Simulation summary

CrGeO4 (Cmmm) by r2SCAN meta-GGA => volume per atom 9.4 Å³/atom